Computed values

| Formula | Symmetry | Case | Method | Ionization potential [eV] |
|---|---|---|---|---|
| Cs2SeBr6 | Fm-3m | (111) surface, 18.5 Å film | r²SCAN | 6.44 |